[GGA-PBE] Zn3MgHg2Se6 [P1], P1-ordered, unlike-pair fraction 43%: calculated band gap = 0.59 eV
[GGA-PBE] HgTe [F-43m]: bulk modulus = 34 GPa; vs lab value: bulk modulus 42.3 GPa (zincblende)
[PBE+D3(BJ)] ReWSe4 [P-6m2]: volume = 19.5 Å³/atom
[PET-MAD-S 1.6 (machine-learned potential)] ZrHfSi2 [P21/m]: formation energy = -0.92 eV/atom